Simulation summary

Compound & Space group & System & Method & Remark & Result \\
\hline
wurtzite gallium nitride & - & interstitial fluorine neighboring nitrogen-site oxygen, charge 0, Cs symmetry, local vibrational mode: the highest of 5, mostly of atoms other than the defect's O and F & RPBE at r²SCAN's lattice & may lie within the host's longitudinal optical band & harmonic frequency calculated in the 72-atom host supercell with one k-point 780 cm⁻¹ \\
polar orthorhombic hafnium oxide & Pca2₁ & hafnium-site tantalum neighboring hafnium-site lanthanum, charge -3, spin 1/2, about C1 symmetry, nucleus: Ta with 6 O at 2.00 to 2.39 Å and 1 Hf at 2.93 Å, part of the defect and with the most spin & r²SCAN on HSE06 geometries & transition-metal guests' couplings missed their lab check; the electron may be partly the host's own; the orbital term is left out, and may be large; the isotropic part lacks core polarization; in a test radical the isotropic part was over 25% off the all-electron value & A_dip(¹⁸¹Ta) (A∥ = A_iso + 2A_dip) 33.9 MHz \\
clean InP(110) & - & reaction AsH3(g) → AsH2* + H* (dissociative adsorption; AsH2 goes to the In atom and H to the P atom) at two top atoms that face each other across a trough (bare In and bare P), 1.47 nm² cell & r²SCAN+rVV10 & its k-points omit Γ, so the gap may be too wide & position of the slab's highest filled level on the vacuum scale prior to the reaction step -5.61 eV; E_LUMO of the slab vs. vacuum (before the step) -3.66 eV \\
Ru(0001) surface carrying 5.3 adsorbed iodine atoms per nm², with no termination before adsorption & - & reaction I(g) → I(surface), 0.76 nm^2 surface supercell & RPBE//r²SCAN+rVV10 & r2SCAN+rVV10 missed its lab check & ΔEr averaged over coverage from 0 to this value -2.83 eV \\
rutile SnO2 & P42/mnm & Al on Sn's site next to Nb on Sn's site, charge +1, spin 1/2, about Cs symmetry, nucleus: Sn with 6 O at 2.01 to 2.22 Å, 2.22 Å from the atom with the most spin & r²SCAN on HSE06 geometries & the isotropic part lacks core polarization & isotropic ¹¹⁹Sn hyperfine coupling constant A_iso 104 MHz; anisotropic part (A∥ − a)/2 of the ¹¹⁹Sn hyperfine interaction 4.60 MHz \\
monoclinic (P21/c) Hf0.5Zr0.5O2 with Sc on 12.5% of the cation sites and Mo on 6.25% of the cation sites & - & stress-free, one quasi-random Hf13Zr13Sc4Mo2O64 cell & DFT-PBEsol & not checked against measurements & orientationally averaged ε∞ 5.42 \\
reaction RuH₂(PF₃)₄* → RuH(PF₃)₄* + H* on Al-terminated RuAl(100) precovered with 13.6 H per nm² & - & cell cross-section 1.61 nm^2 & RPBE//rev-vdW-DF2 & an adsorbed state may be short-lived; it may split as it lands; only an estimate, as no saddle converged & ETS − EIS, with the adsorbed reactant as initial state 0.12 eV \\
one sulfur atom incorporated on the cobalt sublattice of CoSi₂ at 3.8 Å below the Co/Si-terminated (110) face & - & - & r²SCAN+rVV10 on rescaled rev-vdW-DF2 geometries & the same calculation in rev-vdW-DF2 missed its lab check on pure metals & E_sub (S vs. H₂S(g) − H₂(g), Co vs. FM solid Co) 1.98 eV \\
Ag & Fm-3m & dissolved Ir & PBEsol on r²SCAN geometries & the same calculation in r2SCAN missed its lab check on differences between solutes & activation energy for vacancy-mediated diffusion at equilibrium, referenced to the most stable site 2.50 eV \\
vacuum-separated Hf₀.₅Zr₀.₅O₂ (211) slab containing 5 cation planes and constructed from the antipolar orthorhombic structure (space group Pbca) & - & clean film at a biaxial strain of +3%, Hf planes alternating with Zr planes, indexed to a 10.0 × 5.2 × 5.1 Å bulk cell & r²SCAN+rVV10 & not checked against measurements; it may have no barrier to the lower form; only metastable & effective coordination number CN_eff for cation plane 1, starting from the termination with the higher vacuum level 5.2; effective coordination number CN_eff for cation plane 2, starting from the termination with the higher vacuum level 6.7; effective coordination number CN_eff for cation plane 3, starting from the termination with the higher vacuum level 6.8; effective coordination number CN_eff for cation plane 4, starting from the termination with the higher vacuum level 6.7; effective coordination number CN_eff for cation plane 5, starting from the termination with the higher vacuum level 5.3 \\
a Si vacancy with added 3 H near the interface of SiO2 on Si0.75Ge0.25(001) strained to Si & - & 3.5 Å into the Si0.75Ge0.25 from interface 1 & DFT-HSE06 & one site in one model; this method missed its lab check & 0/-1 trap level above the Si₀.₇₅Ge₀.₂₅ valence band edge 0.55 eV \\
OH-terminated α-cristobalite SiO₂(101) with 4.9 single Si-OH groups per nm² & - & band of the O-H stretch of weakly hydrogen-bonded OH bonded to Si (the 3rd highest in wavenumber of 3 such; one mode per cell) at the reacting site after the step O-H* + HfCp2Cl2 → O-Hf(C5H5)2Cl* + HCl, supercell cross-section 1.6 nm² & r²SCAN+rVV10 & such values missed their lab check in r2SCAN+rVV10; the product may have lower forms; rough for a hydrogen-bonded group & 0→1 transition wavenumber (Morse oscillator estimate) 3466 cm⁻¹ \\